DFT results

Q: What does r2SCAN give for AlAs₂Ga₃P₂ (space group R3m, No. 160)?
A: The formation enthalpy is -0.52 eV atom⁻¹.

Q: What does HSE06 give for Ag₅Au₂ (space group I4/mmm, No. 139)?
A: The computed bandgap energy is 0.00 eV.